Relaxed structures from a DFT study of Ga on Si's site next to S on C's site in SiC (P63mc)

They can include metastable forms and reference structures, such as a clean host or a free molecule. Learned potentials proposed many of the starting structures, and made any amorphous part.

A periodic cell (C199GaSSi199, charge +1), relaxed in r2SCAN:
400
Lattice="15.3893 0 0 -7.6947 13.3275 0 0 0 20.1545" pbc="T T T"
C 6.157 0 1.886
C 9.233 0.001 1.886
C -1.539 2.666 1.892
C 1.549 2.668 1.876
C 4.621 2.667 1.883
C 7.694 2.667 1.886
C 10.763 2.67 1.875
C 0.006 5.34 1.876
C 3.079 5.332 1.887
C 6.156 5.332 1.888
C 9.232 5.333 1.887
C 12.305 5.338 1.877
C -4.618 7.998 1.887
C -1.541 8 1.883
C 1.542 8 1.883
C 4.617 7.997 1.888
C 7.694 7.997 1.889
C -6.156 10.661 1.887
C -3.078 10.663 1.887
C 0 10.664 1.886
C 3.078 10.662 1.886
C 6.156 10.661 1.887
C -4.615 13.325 1.883
C 4.615 13.319 1.875
C 7.697 13.319 1.877
Si 0.025 1.764 2.476
Si 3.089 1.773 2.507
Si 6.157 1.777 2.514
Si 9.227 1.777 2.511
Si 12.286 1.763 2.47
Si 1.542 4.445 2.513
Si 4.617 4.443 2.517
Si 7.693 4.444 2.516
Si 10.769 4.446 2.507
Si -1.538 4.472 2.476
Si -3.079 7.116 2.513
Si 0.002 7.121 2.507
Si 3.078 7.109 2.517
Si 6.155 7.108 2.518
Si 9.232 7.11 2.517
Si -4.615 9.775 2.516
Si -1.539 9.777 2.516
Si 1.539 9.776 2.514
Si 4.616 9.772 2.516
Si 7.695 9.772 2.517
Si -6.15 12.435 2.513
Si -3.076 12.438 2.516
Si -0.001 12.439 2.516
Si 3.074 12.435 2.511
Si 6.156 12.435 2.507
C 0.024 1.764 4.38
C 3.092 1.77 4.395
C 6.16 1.775 4.409
C 9.232 1.778 4.412
C 12.285 1.762 4.371
C 1.539 4.443 4.411
C 4.617 4.442 4.414
C 7.694 4.443 4.414
C 10.77 4.445 4.41
C -1.539 4.471 4.38
C -3.078 7.112 4.413
C 0 7.125 4.395
C 3.077 7.11 4.414
C 6.155 7.108 4.415
C 9.233 7.11 4.415
C -4.615 9.775 4.412
C -1.539 9.778 4.412
C 1.539 9.779 4.409
C 4.616 9.773 4.414
C 7.695 9.773 4.415
C -6.153 12.438 4.413
C -3.075 12.438 4.412
C 0.002 12.441 4.413
C 3.077 12.439 4.412
C 6.156 12.436 4.41
Si 13.849 2.665 4.711
Si 3.085 -0.001 5.036
Si 6.157 0 5.035
Si 9.232 0 5.036
Si 1.571 2.665 5.03
Si 4.625 2.663 5.033
Si 7.69 2.666 5.034
Si 10.757 2.674 5.023
Si 3.08 5.333 5.039
Si 6.153 5.332 5.038
Si 9.226 5.336 5.036
Si 12.299 5.341 5.026
Si 0.015 5.36 5.03
Si -4.619 8.002 5.035
Si -1.537 8.004 5.036
Si 1.541 8.006 5.033
Si 4.616 7.995 5.038
Si 7.693 7.996 5.038
Si -6.153 10.659 5.035
Si -3.076 10.664 5.037
Si 0 10.665 5.035
Si 3.076 10.659 5.034
Si 6.156 10.654 5.036
Si 4.616 13.311 5.023
Si 7.697 13.313 5.026
C 9.234 0.001 6.928
C 1.658 2.603 6.884
S 13.817 2.647 6.881
C 4.649 2.66 6.923
C 7.687 2.663 6.924
C 10.732 2.666 6.926
C 3.076 5.331 6.929
C 6.154 5.331 6.928
C 9.228 5.335 6.929
C -3.093 5.362 6.926
C 0.005 5.466 6.884
C -4.621 8.01 6.925
C -1.549 8.017 6.927
C 1.55 8.028 6.923
C 4.616 7.996 6.928
C 7.694 7.997 6.928
C -6.147 10.653 6.925
C -3.076 10.664 6.927
C -0.001 10.668 6.926
C 3.071 10.658 6.925
C 6.156 10.656 6.929
C -7.676 13.3 6.926
C -4.605 13.31 6.927
C -1.535 13.325 6.926
C 4.596 13.293 6.926
Si 3.121 3.538 7.549
Si 1.546 6.266 7.549
Si 13.848 0.631 7.648
Si 1.57 0.883 7.565
Si 4.624 0.884 7.558
Si 7.691 0.887 7.56
Si 10.759 0.881 7.575
Si 6.16 3.554 7.56
Si 9.191 3.558 7.562
Si 12.087 3.681 7.648
Si 4.614 6.219 7.56
Si 7.686 6.223 7.561
Si -1.529 6.251 7.565
Si 10.75 6.254 7.562
Si -3.079 8.897 7.56
Si 0 8.895 7.558
Si 3.08 8.89 7.56
Si 6.154 8.877 7.561
Si 9.231 8.884 7.561
Si -4.608 11.545 7.56
Si 1.535 11.549 7.56
Si 4.598 11.512 7.562
Si 7.712 11.515 7.562
Si -1.539 11.551 7.559
Ga 0.267 3.709 7.673
C 1.539 0.89 9.462
C 4.617 0.888 9.454
C 7.693 0.889 9.455
C 10.771 0.889 9.464
C 13.848 0.868 9.481
C 3.077 3.55 9.453
C 6.154 3.554 9.455
C 9.227 3.554 9.457
C 12.292 3.563 9.481
C -1.538 6.22 9.462
C 1.534 6.222 9.453
C 4.615 6.219 9.455
C 7.692 6.22 9.455
C 10.768 6.224 9.457
C -3.079 8.887 9.456
C -0.001 8.887 9.454
C 3.076 8.885 9.455
C 6.154 8.883 9.455
C 9.232 8.885 9.455
C -4.617 11.55 9.456
C 4.613 11.545 9.457
C 7.696 11.546 9.457
C -1.54 11.551 9.454
C 1.538 11.55 9.455
C 0.007 3.559 9.598
Si 3.082 -0.001 10.083
Si 6.154 -0.001 10.08
Si -1.532 2.67 10.101
Si 1.547 2.662 10.121
Si 4.615 2.664 10.081
Si 7.686 2.664 10.084
Si 10.751 2.659 10.105
Si 0 5.341 10.121
Si 3.074 5.33 10.076
Si 6.152 5.331 10.08
Si 9.227 5.335 10.084
Si -3.079 5.355 10.1
Si -4.618 8.003 10.084
Si -1.539 8.001 10.083
Si 1.536 7.997 10.081
Si 4.614 7.994 10.08
Si 7.693 7.996 10.081
Si -6.151 10.659 10.084
Si -3.077 10.663 10.081
Si -0.003 10.662 10.08
Si 3.072 10.656 10.084
Si 6.155 10.656 10.084
Si -7.675 13.316 10.1
Si 1.531 13.323 10.085
Si 4.6 13.313 10.105
C 3.079 -0.001 11.972
C 6.155 0 11.968
C 9.231 -0.001 11.971
C 1.55 2.659 11.999
C 4.617 2.664 11.97
C 7.692 2.665 11.97
C 10.766 2.664 11.98
C 13.838 2.659 11.982
C -3.08 5.334 11.978
C -0.001 5.346 11.999
C 3.075 5.33 11.967
C 6.154 5.331 11.968
C 9.232 5.331 11.969
C -4.618 7.998 11.97
C -1.54 7.999 11.972
C 1.537 7.998 11.97
C 4.615 7.996 11.968
C 7.693 7.996 11.968
C -6.156 10.662 11.97
C -3.078 10.663 11.969
C -0.001 10.663 11.968
C 3.076 10.661 11.97
C 6.155 10.661 11.969
C -7.694 13.325 11.978
C 4.612 13.324 11.98
Si 0.001 1.777 12.61
Si 3.084 1.773 12.614
Si 6.154 1.776 12.601
Si 9.226 1.775 12.606
Si 12.305 1.774 12.613
Si -1.539 4.445 12.61
Si 1.54 4.444 12.611
Si 4.615 4.442 12.599
Si 7.691 4.443 12.6
Si 10.768 4.445 12.606
Si -3.078 7.114 12.606
Si -0.001 7.117 12.614
Si 3.076 7.107 12.599
Si 6.154 7.108 12.599
Si 9.232 7.11 12.6
Si -4.616 9.774 12.601
Si -1.54 9.776 12.601
Si 1.537 9.773 12.601
Si 4.615 9.771 12.6
Si 7.694 9.772 12.6
Si -6.151 12.437 12.606
Si -3.077 12.438 12.601
Si -0.003 12.438 12.601
Si 3.072 12.435 12.606
Si 6.155 12.435 12.606
C -0.002 1.777 14.5
C 3.081 1.774 14.504
C 6.155 1.777 14.495
C 9.231 1.776 14.497
C 12.307 1.775 14.502
C -1.541 4.442 14.5
C 1.539 4.443 14.502
C 4.616 4.442 14.494
C 7.693 4.443 14.494
C 10.771 4.443 14.497
C -3.078 7.11 14.498
C -0.001 7.114 14.504
C 3.077 7.108 14.494
C 6.155 7.108 14.493
C 9.233 7.109 14.494
C -4.617 9.774 14.494
C -1.54 9.775 14.495
C 1.538 9.774 14.495
C 4.616 9.773 14.494
C 7.694 9.774 14.494
C -6.155 12.439 14.498
C -3.078 12.439 14.495
C -0.001 12.439 14.494
C 3.075 12.438 14.497
C 6.155 12.438 14.497
Si 0 -0.001 15.119
Si 6.155 0 15.118
Si 9.231 -0.001 15.119
Si 1.54 2.665 15.12
Si 4.618 2.666 15.12
Si 7.692 2.666 15.118
Si 10.769 2.666 15.12
Si 13.848 2.665 15.121
Si -3.08 5.332 15.119
Si 0 5.333 15.12
Si 3.079 5.332 15.119
Si 6.154 5.331 15.116
Si 9.231 5.332 15.117
Si -4.618 7.998 15.118
Si -1.54 8 15.121
Si 1.539 7.999 15.12
Si 4.616 7.996 15.116
Si 7.693 7.996 15.117
Si -6.156 10.661 15.118
Si -3.078 10.663 15.118
Si -0.001 10.662 15.118
Si 3.076 10.661 15.118
Si 6.155 10.66 15.117
Si -4.615 13.326 15.121
Si 4.615 13.326 15.12
C 0 -0.001 17.007
C 3.078 -0.001 17.008
C 6.155 0 17.006
C 9.232 0 17.006
C 12.311 -0.001 17.007
C -1.54 2.666 17.008
C 1.539 2.666 17.008
C 4.618 2.666 17.007
C 7.693 2.666 17.005
C 10.771 2.666 17.007
C -3.079 5.332 17.007
C 0 5.332 17.008
C 3.079 5.332 17.006
C 6.155 5.332 17.005
C 9.232 5.332 17.005
C -4.618 7.998 17.005
C -1.54 7.999 17.008
C 1.54 7.998 17.007
C 4.617 7.997 17.005
C 7.694 7.997 17.005
C -6.156 10.661 17.005
C -3.078 10.662 17.006
C -0.001 10.663 17.006
C 3.077 10.662 17.005
C 6.155 10.661 17.005
Si 1.54 0.888 17.634
Si 4.617 0.889 17.635
Si 7.693 0.889 17.635
Si 10.771 0.888 17.633
Si 13.85 0.888 17.633
Si 0 3.555 17.633
Si 3.079 3.556 17.633
Si 6.156 3.556 17.635
Si 9.231 3.556 17.632
Si 12.31 3.555 17.633
Si -1.54 6.222 17.634
Si 1.54 6.221 17.633
Si 4.617 6.22 17.635
Si 7.693 6.221 17.634
Si 10.77 6.221 17.633
Si -3.079 8.886 17.635
Si 0 8.886 17.635
Si 3.079 8.885 17.635
Si 6.155 8.884 17.634
Si 9.232 8.885 17.635
Si -4.617 11.55 17.635
Si 4.616 11.548 17.632
Si 7.694 11.548 17.633
Si -1.54 11.551 17.635
Si 1.538 11.55 17.635
C 1.54 0.888 19.528
C 4.617 0.889 19.53
C 7.694 0.89 19.53
C 10.772 0.889 19.528
C 13.85 0.888 19.53
C 0.001 3.555 19.53
C 3.081 3.556 19.527
C 6.157 3.556 19.53
C 9.231 3.557 19.527
C 12.311 3.555 19.53
C -1.539 6.222 19.528
C 1.542 6.222 19.527
C 4.617 6.221 19.531
C 7.693 6.221 19.53
C 10.769 6.222 19.528
C -3.08 8.886 19.53
C 0 8.886 19.53
C 3.079 8.886 19.53
C 6.156 8.884 19.53
C 9.232 8.885 19.531
C -4.617 11.549 19.53
C 4.617 11.548 19.527
C 7.694 11.548 19.528
C -1.539 11.551 19.53
C 1.539 11.551 19.53
Si 9.232 0 20.149
Si -1.539 2.666 20.142
Si 1.544 2.667 20.142
Si 4.619 2.667 20.149
Si 7.693 2.667 20.15
Si 10.767 2.668 20.14
Si -3.082 5.336 20.141
Si 0.004 5.336 20.142
Si 9.231 5.333 20.149
Si -1.54 8 20.148
Si 1.541 7.999 20.149
Si 3.078 10.661 20.15
Si 6.156 10.66 20.149
Si -7.693 13.323 20.141
Si -4.615 13.326 20.148
Si 4.615 13.322 20.14
Si 6.156 0 20.151
Si 3.079 5.333 20.151
Si 6.155 5.332 20.152
Si -4.618 7.998 20.151
Si 4.617 7.997 20.152
Si 7.694 7.997 20.152
Si -6.155 10.661 20.151
Si -3.078 10.663 20.151
Si -0.001 10.663 20.151

A periodic cell (C199GaSSi199, net moment 1 μB), relaxed in r2SCAN:
400
Lattice="15.3893 0 0 -7.6947 13.3275 0 0 0 20.1545" pbc="T T T"
Si 0 -0.001 -0.001
Si -1.539 2.666 -0.002
Si 1.539 2.666 -0.002
Si 7.694 2.667 -0.002
Si -3.079 5.332 -0.001
Si 0 5.332 -0.002
Si 3.078 5.332 -0.001
Si 6.156 5.332 0
Si 9.233 5.332 0
Si -4.618 7.997 0
Si 4.617 7.997 0
Si 7.694 7.997 0
Si -6.156 10.661 0
Si -3.079 10.662 -0.002
Si 3.078 10.662 -0.002
Si 6.156 10.661 0
C 0 -0.001 1.887
C 6.156 0 1.885
C 9.233 0 1.885
C 1.541 2.665 1.886
C 4.621 2.667 1.881
C 7.694 2.667 1.886
C 10.768 2.667 1.881
C 13.848 2.665 1.886
C -3.079 5.332 1.886
C 0 5.334 1.885
C 3.079 5.332 1.886
C 6.156 5.332 1.888
C 9.233 5.332 1.888
C -4.618 7.997 1.889
C -1.543 8 1.88
C 1.542 8 1.88
C 4.617 7.997 1.889
C 7.694 7.997 1.889
C -6.156 10.662 1.889
C -3.079 10.662 1.886
C 0 10.663 1.885
C 3.078 10.662 1.886
C 6.156 10.662 1.889
C -4.616 13.323 1.881
C 4.616 13.323 1.881
Si 0 1.776 2.516
Si 3.086 1.772 2.504
Si 6.157 1.777 2.514
Si 9.232 1.777 2.514
Si 12.303 1.772 2.504
Si -1.54 4.443 2.516
Si 1.539 4.443 2.516
Si 4.617 4.442 2.516
Si 7.694 4.443 2.518
Si 10.772 4.442 2.516
Si -3.078 7.109 2.517
Si 0 7.119 2.504
Si 3.077 7.109 2.517
Si 6.155 7.108 2.52
Si 9.233 7.108 2.52
Si -4.617 9.774 2.519
Si -1.54 9.775 2.515
Si 1.539 9.775 2.515
Si 4.616 9.774 2.519
Si 7.694 9.774 2.52
Si -6.156 12.439 2.518
Si -3.077 12.438 2.515
Si 0 12.44 2.515
Si 3.077 12.438 2.515
Si 6.155 12.439 2.518
C 0 1.777 4.41
C 3.098 1.765 4.387
C 6.16 1.776 4.409
C 9.229 1.776 4.409
C 12.29 1.765 4.387
C -1.539 4.443 4.409
C 1.539 4.443 4.409
C 4.618 4.441 4.412
C 7.694 4.443 4.414
C 10.77 4.441 4.412
C -3.078 7.109 4.413
C 0 7.133 4.385
C 3.077 7.109 4.413
C 6.155 7.108 4.415
C 9.234 7.108 4.415
C -4.617 9.774 4.415
C -1.54 9.779 4.408
C 1.54 9.779 4.408
C 4.616 9.774 4.415
C 7.694 9.774 4.415
C -6.155 12.439 4.415
C -3.074 12.436 4.409
C 0 12.44 4.409
C 3.074 12.436 4.409
C 6.154 12.439 4.415
Si 0 0.002 5.036
Si 6.157 -0.001 5.033
Si 9.231 -0.001 5.033
Si 1.569 2.649 5.009
Si 13.82 2.649 5.009
Si 4.624 2.662 5.03
Si 7.694 2.665 5.034
Si 10.765 2.662 5.03
Si -3.078 5.33 5.034
Si 3.077 5.33 5.034
Si 6.155 5.331 5.037
Si 9.233 5.331 5.037
Si 0 5.368 5.009
Si -4.616 7.997 5.038
Si -1.539 8.006 5.032
Si 1.539 8.006 5.032
Si 4.615 7.997 5.038
Si 7.694 7.997 5.038
Si -6.156 10.662 5.038
Si -3.077 10.662 5.035
Si 0 10.665 5.031
Si 3.076 10.662 5.035
Si 6.155 10.662 5.038
Si -4.61 13.323 5.031
Si 4.609 13.323 5.031
C 0 0.002 6.933
C 1.649 2.602 6.869
C 13.739 2.602 6.869
C 4.64 2.662 6.923
C 7.694 2.665 6.924
C 10.749 2.662 6.923
C 3.078 5.329 6.926
C 6.156 5.331 6.927
C 9.232 5.331 6.927
C 12.311 5.329 6.926
C 0 5.462 6.867
C -4.617 7.997 6.929
C -1.548 8.019 6.922
C 1.547 8.019 6.922
C 4.616 7.997 6.929
C 7.694 7.997 6.928
C -6.156 10.661 6.928
C -3.077 10.663 6.925
C 0 10.669 6.919
C 3.076 10.663 6.925
C 6.155 10.661 6.928
C -4.603 13.309 6.924
C -1.535 13.326 6.923
C 1.535 13.326 6.923
C 4.602 13.309 6.924
Ga 0 3.557 7.264
Si 1.56 0.88 7.536
Si 13.829 0.88 7.536
Si 3.097 3.541 7.535
Si 12.292 3.541 7.535
Si -1.54 6.242 7.536
Si 1.539 6.242 7.536
Si 4.624 0.885 7.551
Si 7.694 0.888 7.554
Si 10.765 0.885 7.551
Si 6.164 3.553 7.553
Si 9.225 3.553 7.553
Si 4.615 6.219 7.556
Si 7.694 6.221 7.557
Si 10.773 6.219 7.556
Si -3.079 8.893 7.56
Si 0 8.896 7.552
Si 3.078 8.893 7.56
Si 6.155 8.884 7.558
Si 9.233 8.884 7.558
Si -4.611 11.543 7.554
Si 4.61 11.543 7.554
Si -1.538 11.551 7.555
Si 1.538 11.551 7.555
Si 7.694 11.55 7.556
C -1.582 6.249 9.436
C 1.582 6.249 9.436
C 0 8.905 9.445
C 1.555 0.859 9.451
C 4.623 0.885 9.453
C 7.694 0.889 9.453
C 10.766 0.885 9.453
C 13.833 0.859 9.451
S 0 3.607 9.53
C 3.111 3.551 9.451
C 6.166 3.556 9.452
C 9.223 3.556 9.452
C 12.278 3.551 9.451
C 4.62 6.22 9.454
C 7.694 6.221 9.453
C 10.768 6.22 9.454
C -3.08 8.895 9.457
C 3.08 8.895 9.457
C 6.156 8.884 9.454
C 9.233 8.884 9.454
C -4.614 11.54 9.452
C 4.613 11.54 9.452
C 7.694 11.549 9.454
C -1.54 11.553 9.453
C 1.539 11.553 9.453
Si 4.65 2.659 10.081
Si 7.694 2.664 10.078
Si 10.738 2.659 10.081
Si 3.087 5.337 10.08
Si 6.158 5.335 10.078
Si 9.23 5.335 10.078
Si 12.301 5.337 10.08
Si -4.615 8 10.077
Si -1.53 8.017 10.093
Si 1.529 8.017 10.093
Si 4.614 8 10.077
Si 7.694 7.996 10.077
Si -3.076 10.66 10.078
Si 0 10.669 10.076
Si 3.075 10.66 10.078
Si 6.154 10.657 10.077
Si 9.235 10.657 10.077
Si -4.594 13.299 10.08
Si -1.534 13.323 10.078
Si 1.534 13.323 10.078
Si 4.593 13.299 10.08
Si 7.694 13.316 10.082
Si 1.751 2.541 10.172
Si 13.638 2.542 10.172
Si 0 5.757 10.24
C 6.157 0 11.969
C 9.231 0 11.969
C 1.563 2.649 12.006
C 13.826 2.649 12.006
C 4.625 2.663 11.972
C 7.694 2.665 11.968
C 10.764 2.663 11.972
C -3.078 5.331 11.968
C 0 5.335 12.035
C 3.077 5.331 11.968
C 6.156 5.33 11.967
C 9.233 5.33 11.967
C -1.554 8.012 11.981
C 1.554 8.012 11.981
C 4.619 7.996 11.967
C 7.694 7.996 11.966
C 10.77 7.996 11.967
C -6.155 10.661 11.967
C -3.078 10.665 11.968
C 0 10.663 11.969
C 3.078 10.665 11.968
C 6.155 10.661 11.967
C -4.611 13.322 11.971
C 4.61 13.322 11.971
C 7.694 13.325 11.968
Si 0 1.766 12.61
Si 3.106 1.76 12.629
Si 6.162 1.775 12.603
Si 9.227 1.775 12.603
Si 12.283 1.76 12.628
Si -1.546 4.444 12.615
Si 1.545 4.444 12.615
Si 4.62 4.443 12.6
Si 7.694 4.443 12.599
Si 10.769 4.443 12.6
Si -3.081 7.117 12.603
Si 0 7.139 12.594
Si 3.08 7.117 12.603
Si 6.156 7.109 12.596
Si 9.233 7.109 12.596
Si -4.614 9.772 12.597
Si -1.544 9.779 12.605
Si 1.544 9.779 12.605
Si 4.613 9.772 12.597
Si 7.694 9.772 12.597
Si -6.153 12.433 12.601
Si -3.073 12.435 12.601
Si 0 12.437 12.599
Si 3.072 12.435 12.601
Si 6.152 12.433 12.601
C 0 1.777 14.497
C 3.085 1.772 14.51
C 6.157 1.776 14.496
C 9.232 1.776 14.496
C 12.304 1.772 14.51
C -1.543 4.442 14.502
C 1.542 4.442 14.502
C 4.617 4.442 14.495
C 7.694 4.442 14.493
C 10.771 4.442 14.495
C -3.079 7.107 14.497
C 0 7.119 14.5
C 3.078 7.107 14.497
C 6.156 7.108 14.492
C 9.233 7.108 14.492
C -4.617 9.773 14.493
C -1.539 9.778 14.499
C 1.538 9.778 14.499
C 4.616 9.773 14.493
C 7.694 9.773 14.492
C -6.155 12.439 14.495
C -3.077 12.438 14.496
C 0 12.44 14.495
C 3.076 12.438 14.496
C 6.155 12.439 14.495
Si 6.157 -0.001 15.119
Si 9.232 -0.001 15.119
Si 1.541 2.666 15.123
Si 4.622 2.666 15.124
Si 7.694 2.666 15.119
Si 10.766 2.666 15.124
Si 13.848 2.666 15.123
Si 0 5.339 15.117
Si 3.081 5.333 15.122
Si 6.156 5.332 15.116
Si 9.232 5.332 15.116
Si 12.308 5.333 15.122
Si -4.617 7.996 15.117
Si -1.538 8 15.12
Si 1.538 8 15.12
Si 4.617 7.996 15.117
Si 7.694 7.996 15.116
Si -6.156 10.66 15.117
Si -3.078 10.661 15.119
Si 0 10.664 15.12
Si 3.077 10.661 15.119
Si 6.155 10.66 15.117
Si -4.614 13.322 15.124
Si 4.614 13.322 15.124
Si 7.694 13.325 15.12
C 0 -0.001 17.006
C 6.156 0 17.006
C 9.233 0 17.006
C -1.54 2.665 17.008
C 1.539 2.665 17.008
C 4.618 2.666 17.009
C 7.694 2.666 17.006
C 10.77 2.666 17.009
C -3.079 5.331 17.009
C 0 5.332 17.006
C 3.079 5.331 17.009
C 6.156 5.332 17.005
C 9.233 5.332 17.005
C -4.618 7.997 17.005
C -1.541 7.998 17.008
C 1.54 7.998 17.008
C 4.618 7.997 17.005
C 7.694 7.997 17.005
C -6.156 10.661 17.005
C -3.079 10.662 17.006
C 0 10.663 17.008
C 3.078 10.662 17.006
C 6.156 10.661 17.005
C -4.617 13.326 17.009
C 4.616 13.326 17.009
Si 1.539 0.888 17.638
Si 4.617 0.888 17.637
Si 7.694 0.889 17.636
Si 10.771 0.888 17.637
Si 13.85 0.888 17.638
Si 0 3.556 17.637
Si 3.078 3.555 17.638
Si 6.157 3.556 17.637
Si 9.232 3.556 17.637
Si 12.31 3.555 17.638
Si -1.54 6.221 17.636
Si 1.539 6.221 17.636
Si 4.618 6.221 17.637
Si 7.694 6.22 17.636
Si 10.771 6.221 17.637
Si -3.08 8.885 17.636
Si 0 8.886 17.636
Si 3.079 8.885 17.636
Si 6.156 8.885 17.636
Si 9.233 8.885 17.636
Si -4.618 11.548 17.637
Si 4.617 11.548 17.637
Si 7.694 11.549 17.636
Si -1.54 11.55 17.637
Si 1.539 11.55 17.637
C 1.538 0.888 19.531
C 4.617 0.888 19.53
C 7.694 0.889 19.53
C 10.772 0.888 19.53
C 13.85 0.888 19.531
C 0 3.554 19.53
C 3.078 3.554 19.531
C 6.157 3.556 19.529
C 9.232 3.556 19.529
C 12.311 3.554 19.531
C -1.54 6.22 19.53
C 1.539 6.22 19.53
C 4.617 6.22 19.531
C 7.694 6.22 19.531
C 10.771 6.22 19.531
C -3.08 8.886 19.529
C 0 8.886 19.53
C 3.08 8.886 19.529
C 6.156 8.885 19.531
C 9.233 8.885 19.531
C -4.618 11.549 19.53
C 4.617 11.549 19.53
C -1.54 11.551 19.531
C 1.539 11.551 19.531
C 7.694 11.55 19.531
Si -1.541 7.998 20.15
Si 1.541 7.998 20.15
Si 6.155 0 20.152
Si 9.233 0 20.152
Si 4.618 2.667 20.15
Si 10.77 2.667 20.15
Si 0 10.662 20.152
Si -4.617 13.325 20.151
Si 4.617 13.325 20.151
